Calculated properties

ZrNbPd12Sb2 in I4/mmm by DFT (PBEsol) -> theoretical bandgap energy 0.0 eV
La6AsS5 in C2/m by DFT (PBEsol) -> theoretical bandgap energy 0.0 eV
(001) orthorhombic Ir6Hf5Mg surface in Immm, d_slab = 6.5 Å by HSE06 hybrid DFT -> theoretical bandgap energy 0.0 eV
monoclinic BiSn2AgNi3 in Cm by HISS -> theoretical bandgap energy 0.0 eV
(10-10) hexagonal Sn3AuCa3Ge2 surface in P-62m, d_slab = 13.0 Å by r2SCAN meta-GGA -> theoretical bandgap energy 0.0 eV
BaIn3Bi in I4mm by HSE06 hybrid DFT -> theoretical bandgap energy 0.0 eV
rhombohedral BiY3C6N12 in R3 by CAM-B3LYP -> theoretical bandgap energy 7.1 eV
rhombohedral Hf3N4 (trihafnium tetranitride) in R-3m, (11-20) facet, d_slab = 6.8 Å by HSE06 hybrid DFT -> theoretical bandgap energy 2.2 eV; vs experiment: bulk Hf3N4 (cubic Th3P4 type, I-43d): band gap = 1.8 eV (nearly direct; spectroscopy combined with theory, soft X-ray spectroscopy)
(11-20) rhombohedral Cu3AgNi surface in R3m, d_slab = 3.9 Å by DFT (PBEsol) -> theoretical bandgap energy 0.0 eV
(101) tetragonal Ag4Au5Ge surface in P4/mmm, d_slab = 11.4 Å by HSE06 hybrid DFT -> theoretical bandgap energy 0.0 eV
(001) monoclinic Cu4Pt2La3 surface in C2/m, d_slab = 8.0 Å by HSE06 hybrid DFT -> theoretical bandgap energy 0.0 eV
CsCdTlCl6 in P312, (11-20) surface, 13.6 Å film by HSE06 hybrid DFT -> theoretical bandgap energy 3.4 eV
triclinic Ga3AlAg4Te8 in P1 by HSE06 hybrid DFT -> theoretical bandgap energy 1.4 eV
(010) orthorhombic GaIrYLa surface in Amm2, d_slab = 10.4 Å by HISS -> theoretical bandgap energy 0.0 eV
(10-11) α-quartz germanium oxide surface, d_slab = 13.8 Å by HSE06 hybrid DFT -> theoretical bandgap energy 2.2 eV; vs experiment: bulk GeO2 (hexagonal, quartz type, P3121): band gap = 6.6 eV
Sc2Co3Si in P63/mmc, (10-10) surface, 12.9 Å film by HSE06 hybrid DFT -> theoretical bandgap energy 0.0 eV